Q: What does r2SCAN+rVV10//rev-vdW-DF2 give for scission of surface-bound Al(CH3)Br into surface-bound AlBr and CH3 on W(110) (remark: the same calculation in rev-vdW-DF2 missed its lab check; a bond is so stretched that an adsorbate may be little more than its pieces; the barrier may be far too high, as the path may not begin at the reactant's lowest pose; no saddle, as the path falls straight to the products)?
A: The E_max(proposed path) − E(adsorbed reactant) is 0.44 eV.

Task: estimate the HSE06 on r2SCAN geometries result for an O atom (neighbours Zn at 1.92 Å (which has 5 O), In at 2.09 Å (6 O), In at 2.14 Å (5 O), Zn at 2.14 Å (5 O); 2.5 Å from the defect) at interstitial H (charge 0; as H on metal; nearest metals Zn at 1.7 Å, In at 2.2 Å, Zn at 2.3 Å, Zn at 2.7 Å and In at 3.2 Å) in amorphous InZnO_x (In/Zn = 1/2) (remark: a learned potential made the glass; the structure isn't a minimum in HSE06; this form is never the stable one in HSE06).
Answer: contact hyperfine parameter for O-17 -6.4 MHz, smallest-magnitude ¹⁷O A-tensor principal component 8.3 MHz, ¹⁷O hyperfine tensor eigenvalue of second-largest magnitude 8.4 MHz and oxygen-17 principal hyperfine parameter A of largest magnitude -36.0 MHz

Task: estimate the PBE0-D3(BJ)//ωB97X-D3(BJ) result for the gas-phase dissociation SiHClBr2 → SiHClBr + Br (remark: not checked against measurements).
Answer: ΔE_diss(0 K) 3.85 eV

Task: estimate the harmonic transition-state theory on optB88-vdW//rev-vdW-DF2 result for dissociation of adsorbed HCl into Cl* and H* on Mo(110) at a Cl precoverage of 8.0 nm⁻² (lateral cell area: 1.12 nm²) (remark: the same calculation in rev-vdW-DF2 missed its lab check on clean surfaces' barriers; the layer rearranges into a higher form than its reference, and a lower one may exist; any barrier to entering the layer is left out; the saddle is mainly another motion than the bond's breaking).
Answer: log10 of the reactive sticking coefficient at 300 °C, neglecting site blocking by the layer -3.7

Task: estimate the DFT (r2SCAN) result for D022 Ni3Ta in I4/mmm (r2SCAN-optimized geometry).
Answer: ρ₀λ product along a (constant mean free path approximation) 12.8 ×10⁻¹⁶ Ω m², resistivity–mean free path product for transport along c, constant-λ approximation 14.8 ×10⁻¹⁶ Ω m² and resistivity scaling figure of merit ρλ (constant-λ approximation, from orientation-averaged σ) 13.4 ×10⁻¹⁶ Ω m²

Q: What does optB88-vdW//rev-vdW-DF2 give for the SiH3/NiSi(010) adlayer (Ni/Si-terminated substrate, axes b < a < c) (lateral cell area: 1.16 nm²) (remark: not checked against measurements; the surface itself rearranges; at best metastable in rev-vdW-DF2)?
A: The mean energy of formation per adsorbate from SiH4(g) and H2(g) at 8.7 per nm² is -0.25 eV.

Task: estimate the r2SCAN with a full core hole result for an O atom (neighbours Ga at 1.92 Å (which has 4 O), Ga at 1.96 Å (5 O), Zn at 1.99 Å (4 O), In at 2.27 Å (6 O)) in amorphous In-Ga-Zn oxide (In:Ga:Zn = 4:1:1) (defect-free, quenched sample 4, 1 eV broadening, energy scale calibrated to ZnO's measured peak) (remark: such values missed their lab check; a learned potential made the glass).
Answer: rising-edge energy at 0.25 Mb in the O K-edge absorption spectrum 532.74 eV, center of gravity of the O K-edge absorption from 528 to 548 eV 538.60 eV, E_peak (O K-edge XAS, peak 1 of 2) 534.9 eV and photon energy of O K-edge absorption peak 2 of 2 537.6 eV

Q: What does B2GP-PLYP-D3(BJ)//ωB97X-D3(BJ) give for the gas-phase ion-pair formation e⁻ + InCl3(py) → InCl2(py)⁺ + Cl⁻ + e⁻ (py: pyridine) (remark: not checked against measurements)?
A: The E_th (thermochemical, 0 K) is 6.93 eV.

Q: What does harmonic transition-state theory on optB88-vdW//rev-vdW-DF2 give for the reaction CH2C* → CH2* + C* on Mo/Si-terminated tetragonal MoSi2(110) (remark: the same calculation in rev-vdW-DF2 missed its lab check on barriers)?
A: The log10 k_fwd (s⁻¹) at 200 °C is -6.3, the log10 k_fwd (s⁻¹) at 300 °C is -3.0, the log10 k_fwd (s⁻¹) at 400 °C is -0.6 and the log10 of the backward rate constant in site⁻¹ s⁻¹ at 300 °C and unit coverages is 0.6.

Task: estimate the r2SCAN+rVV10 result for GaMe adsorbed on bare Cu(111) (1.14 intact molecules per nm²).
Answer: shortest interfacial Ga-Cu bond, adsorbate Ga to substrate Cu 2.40 Å, largest Δd(Ga-C) on adsorption -0.074 Å and largest Δd(C-H) on adsorption -0.004 Å

Task: estimate the DFT (r2SCAN) result for Ge in Fd-3m (in shear on (111) along [-1-12], other stresses relaxed) (remark: past the first instability in r2SCAN).
Answer: strain normal to the shear plane at 24.5% shear strain 2.3 %, strain normal to the shear plane at 26.2% shear strain 2.4 % and strain normal to the shear plane at 28% shear strain 2.5 %

Q: What does ωB97M-V//ωB97X-D3(BJ) give for gaseous MoCl5(NHMe2)⁺ (singlet, cation of: pentachloro(dimethylamine)molybdenum) (remark: a ground state's spin is unsure)?
A: The E_el(S = 1) − E_el(S = 0) is 0.08 eV.

Q: What does HSE06 ΔSCF on r2SCAN+rVV10 geometries give for an F atom (bonded to Si; one of 2 alike) of intact adsorbed SiF4 on hydroxylated monoclinic HfO2(-111), with 2.3 terminal OH and 2.3 bridging OH per nm² (coverage 0.76 per nm²) (remark: its lab check passed, but had no case like this)?
A: The F 1s XPS peak position on a binding-energy scale zeroed at the adsorbate-free surface's vacuum level and calibrated with one measured line is 690.47 eV.

Task: estimate the r2SCAN+rVV10 result for one Cu atom adsorbed on the (0001) face of Ru whose fcc hollows are saturated with H.
Answer: nearest-neighbour distance to H at the preferred adsorption site 1.83 Å, adsorption height at the most stable site, measured from the clean surface's topmost atom 0.96 Å, Bader charge at the most stable site 0.36 e and absolute value of the Hirshfeld-projected spin moment on the adatom, most stable site 0.00 μB

Task: estimate the hybrid DFT (HSE06) result for the C-vacancy pair (C_O–V_O) in monoclinic O2Zr in P2_1/c (ground-state structure at each charge state q) (remark: not checked against measurements).
Answer: lowest principal elastic dipole moment at charge 0 (positive sign: defect expands the lattice) 2.8 eV, P_2 (q = 0), elastic dipole tensor eigenvalue with P_1 ≤ P_2 ≤ P_3 (positive for expansion) 4.5 eV and elastic dipole tensor, max. principal value (q = 0, > 0 for expansion) 7.5 eV

Task: estimate the r2SCAN+rVV10 result for one Ar atom in phosphosilicate glass with one P to eight Si (modelled as Si32P4O74) (at one cell's lowest site, centred 3.31 Å from the nearest atom of the undisturbed glass, closest contact Ar to O 3.32 Å, at rest) (remark: the glass is a bond-switching model).
Answer: Ar Bader charge 0.00 e, largest shift in position of a host atom 0.01 Å and glass deformation energy E_def 0.00 eV

Q: What does HSE06 on r2SCAN+rVV10 geometries give for polar orthorhombic (Pca21) HfO2 with Al on 6.25% of the cation sites and compensating vacancies on 1.56% of the O sites (stress-free, one quasi-random Hf30Al2O63 cell, uniform polarization reversal with oxygen crossing the cation planes, through Pbcm)?
A: The calculated band gap (at the transition state) is 5.16 eV.

Q: What does PBEsol ΔSCF on r2SCAN+rVV10 geometries give for a Cl atom (bonded to Zr; accepting an H bond from N; one of 3 alike) of intact adsorbed ZrCl4 on β-Si3N4(0001) with 6.0 NH2 and 6.0 NH per nm² (coverage 0.67 per nm²) (remark: its lab check passed, but had no case like this)?
A: The Cl 2p3/2 XPS peak position on a binding-energy scale zeroed at the adsorbate-free surface's vacuum level and calibrated with one measured line is 203.42 eV.

Q: What does RPBE ΔSCF on r2SCAN+rVV10 geometries give for a surface Ir atom (bonded to 9 Ir, and to Cl of the adsorbate; level with the adsorbate-free surface's top heavy atom; one of 2 alike) beside intact adsorbed BCl3 on bare Ir(111) (coverage 0.98 per nm²) (remark: its lab check passed, but had no case like this; at best metastable, as a reacted form is lower)?
A: The BE(Ir 4f7/2) relative to the Fermi edge with single-line experimental calibration is 60.59 eV and the Ir 4f7/2 chemical shift referenced to the substrate's own Ir 4f7/2 line is -0.22 eV.

Task: estimate the PBEsol on HSE06 geometries result for the vacancy-H pair (V_N–H_i) in 2H-AlN (charge +1, spin 1/2, about C1 symmetry, nucleus: H with 2 Al at 1.76 to 1.79 Å, part of the defect, 2.47 Å from the atom with the most spin) (remark: this charge is never the stable one).
Answer: isotropic hyperfine constant a of the ¹H nucleus 130 MHz, ¹H anisotropic hyperfine constant b (A∥ = a + 2b) 8.21 MHz and ∫(ρ↑ − ρ↓) dV over the atom's Voronoi cell 0.191 electrons

Task: estimate the harmonic transition-state theory on rev-vdW-DF2 result for Si3H8* dissociation to SiH3SiHSiH3* + H* over Cl-precovered (10.3 nm⁻²), Si-terminated C54-TiSi2(111) (lateral cell area: 1.36 nm²) (remark: this method missed its lab check on clean surfaces' barriers; the surface itself rearranges; the layer rearranges into a lower form than its reference; an adsorbed state may be short-lived; it may split as it lands; the layer has a lower arrangement that the search missed; counts from the reactant's rearranged layer; the top may be too high, as its layer is in a higher form than the reactant's; may include a further rebuilding of the surface).
Answer: log10 k_fwd (s⁻¹) at 200 °C -8.7, log10 k_fwd (s⁻¹) at 300 °C -5.1 and log10 k_fwd (s⁻¹) at 400 °C -2.7

Task: estimate the DFT (r2SCAN) result for the F-P pair (F_N–P_N) in alpha-GaN (ground-state structure at each charge state q) (remark: its two charges lie on unlike sites or axes; not checked against measurements).
Answer: trap level E_t − E_v (2+/0) 1.70 eV, linear pressure coefficient of ε(+2/0) − E_VBM -5 meV/GPa and pressure derivative of the (+2/0) level depth below the conduction-band minimum 40 meV/GPa

Task: estimate the r2SCAN ΔSCF on r2SCAN+rVV10 geometries result for an F atom (bonded to Ta; F-Ta 1.84 Å) of intact adsorbed TaF5 on H-terminated Si(100)-(2×1) (one H per dimer atom) (adsorbate coverage of 0.85 per nm²) (remark: not checked against measurements).
Answer: F 1s CLS (ref. F bonded to Ta in TaF5 gas, heavy-neighbour distance 1.84 Å) -1.99 eV, initial-state part of the F 1s shift (relative to F bonded to Ta in gaseous TaF5, 1.84 Å from its heavy neighbour) -0.29 eV and final-state (screening) part of the F 1s shift (relative to F bonded to Ta in gaseous TaF5, 1.84 Å from its heavy neighbour) -1.70 eV

Task: estimate the PBE0-D4//rev-vdW-DF2 result for solid Al(C9H19N2)2Cl (C9H19N2 has SMILES CCC(=NC(C)C)[N-]C(C)C) (molecular crystal, SG C2/c, 2 f.u./primitive cell) (remark: the same calculation in rev-vdW-DF2 missed its lab check on differences between like compounds).
Answer: static sublimation energy without vibrational contributions 111.7 kJ/mol, sublimation enthalpy at 298 K from the static energy with a −2RT correction 106.8 kJ/mol and van der Waals (D4) contribution to the static-lattice sublimation energy 126.8 kJ/mol

Q: What does PBEsol ΔSCF on r2SCAN geometries give for P on Si's site next to interstitial C in 4H-SiC in P63mc (4H polytype, charge -1, on the Si site with 4 C at 1.89 to 1.90 Å, atom: P with 4 C at 1.62 to 1.83 Å, part of the defect) (remark: such values missed their lab check, which had only other elements)?
A: The P 2p core-level shift with respect to P_Si in the +1 charge state is -1.93 eV.

Q: What does r2SCAN on r2SCAN+rVV10 geometries give for a surface O atom (bonded to H and Si, and to Hf of the adsorbate; level with the adsorbate-free surface's top heavy atom) beside the adsorbed product of the step O-Hf(OMe)3* → O-HfH(OMe)2* + H2C=O (earlier: Hf(OMe)4 monomer binds at O-H and loses OMe as MeOH) on α-cristobalite SiO2(101) with 4.9 single silanols per nm² (coverage 0.61 per nm²) (remark: the product may have lower forms)?
A: The Bader effective charge of oxygen in the ground state is -1.45 e and the net Bader charge of the core-ionized oxygen atom, core-hole charge included is -0.91 e.

Task: estimate the RPBE result for Ga on Al's site in θ-CuAl2 in I4/mcm (remark: not checked against measurements).
Answer: algebraically smallest eigenvalue of P_ij, the elastic dipole tensor (positive if the crystal expands) 0.4 eV, middle principal value of the elastic dipole tensor P_ij (positive = expands the crystal) 0.7 eV and elastic dipole tensor, max. principal value (> 0 for expansion) 0.8 eV

Q: What does DFT (r2SCAN) give for a Si dangling bond (backed by three O) with added H near the interface of SiO2 on Si(111) (within non-crystalline SiO2, 4.8 Å from interface no. 2) (remark: one site in one model; a lower structure may be missing; the same calculation in HSE06 missed its lab check)?
A: The binding energy (positive if bound) relative to interstitial H 5.3 Å into the amorphous SiO2 (Fermi level at the VBM of Si) is 3.17 eV, the binding energy (positive if bound) relative to interstitial H 5.3 Å into the amorphous SiO2 (Fermi level at mid-gap of Si) is 3.55 eV and the binding energy (positive if bound) relative to interstitial H 5.3 Å into the amorphous SiO2 (Fermi level at the CBM of Si) is 3.90 eV.

Task: estimate the r2SCAN+rVV10 result for the reaction aniline → NHPh* + H* (by N-H scission) on bare RuO2(110) (1.18 nm² cell) (remark: this method missed its lab check on barriers; r2SCAN+rVV10's magnetism here may be an artefact).
Answer: barrier height measured from the adsorbed state 0.38 eV and TS energy relative to separated reactants -2.12 eV

Q: What does transition-state theory on CCSD(T)//ωB97M-V give for the gas-phase reaction BiH2Br → BiH + HBr (remark: not checked against measurements; the products need a change of spin)?
A: The log10 of the high-pressure-limit rate constant in s⁻¹ at 200 °C is -1.4, the log10 of the high-pressure-limit rate constant in s⁻¹ at 300 °C is 1.2 and the log10 of the high-pressure-limit rate constant in s⁻¹ at 400 °C is 3.1.

Q: What does HSE06 ΔSCF on r2SCAN+rVV10 geometries give for a Si atom (in C4H12NSi; bonded to 2 C and N, and to O of the surface) of the adsorbed product of the step SiMe2(NMe2)2 → SiMe2(NMe2)* + NMe2* on pristine α-Al2O3(0001) (adsorbate coverage of 0.73 per nm²) (remark: not checked against measurements; the product may have lower forms)?
A: The Si 2p3/2 CLS w.r.t. Si coordinated to 2 N and 2 C in the free Me2Si(NMe2)2 molecule is 0.71 eV.

Q: What does DFT (r2SCAN) give for an O atom (bonded to 2 In and 1 Ga; 2.80 Å from the defect) at an O vacancy holding one H (charge -1; as H on metal; the missing O was bonded to 1 In, 1 Ga and 1 Zn; nearest metals Zn at 1.6 Å, Ga at 2.1 Å, In at 2.7 Å, In at 3.6 Å and In at 3.7 Å) in amorphous InGaZnO4 of low density (5.24 g/cm³) (remark: such values missed their lab check; a learned potential made the glass; metals trap two of the electrons, and in HSE06 such forms are almost never as stable as charge +1; includes a lasting rearrangement of the glass)?
A: The electric quadrupole coupling constant C_Q of the O-17 nucleus is 5.39 MHz and the electric-field-gradient (EFG) asymmetry η is 0.34.